Calculated properties

Crystal, Symmetry, System, Theory, Remark, Single-atom spring constant k_max along the stiffest direction with all other atoms clamped [eV/Å²], "on-site IFC (intermediate axis, other atoms fixed) [eV/Å²]", Smallest eigenvalue of the on-site force-constant matrix with all other atoms held fixed [eV/Å²]
wurtzite GaN, P63mc, "F on N's site next to Zn on Ga's site, charge +1, Cs symmetry, atom: the defect's F, with 3 Ga and 1 Zn as neighbours", DFT-r2SCAN, -, 5.17, 4.51, 3.74
4H-SiC, P63mc, "P on Si's site next to a vacancy of Si, 4H polytype, charge -2, C1 but nearly Cs symmetry, atom: the defect's P, with 4 C as neighbours", DFT-r2SCAN, -, 39.6, 28.7, 25.0
HfO2, Pca21, "C on O's site next to F on O's site, charge +1, at a 3-fold site of O, C1 symmetry, atom: the defect's F, with 3 Hf and 2 O as neighbours", DFT-r2SCAN, the structure may be metastable in r2SCAN, 13.9, 6.53, 4.02
HfZrO4, Pc, "C on O's site next to Y on Zr's site, polar orthorhombic phase, Hf and Zr in alternate (001) planes, charge +1, at a 3-fold site of O, C1 symmetry, atom: the defect's C, with 2 O, 2 Hf and 1 Y as neighbours", DFT-r2SCAN, -, 30.5, 17.1, 13.1
wurtzite beryllium oxide, -, "pair made of a hydrogen interstitial defect and boron incorporated on the beryllium sublattice, charge -4, C1 symmetry, atom: the defect's B, with 1 H, 1 O and 5 Be as neighbours", DFT-r2SCAN, the structure may be metastable in r2SCAN, 43.1, 26.1, 24.7
zinc-blende indium phosphide, -, "pair made of a hydrogen interstitial defect and magnesium incorporated on the indium sublattice, charge 0, C3v symmetry, atom: the defect's Mg, with 1 H and 3 P as neighbours", DFT-r2SCAN, the cell may be too small, 8.84, 8.79, 2.61
c-boron nitride, -, "pair made of sulfur incorporated on the nitrogen sublattice and carbon incorporated on the boron sublattice, charge +1, C3v symmetry, atom: the defect's C, with 3 N and 1 S as neighbours", DFT-r2SCAN, -, 43.5, 42.9, 19.0
molybdenite (molybdenum disulfide), P63/mmc, "pair made of titanium incorporated on the molybdenum sublattice and carbon incorporated on the sulfur sublattice, 2H polytype, at the measured lattice, charge 0, Cs symmetry, atom: the defect's C, with 2 Mo, 1 S and 1 Ti as neighbours", DFT-r2SCAN, -, 17.7, 13.4, 8.09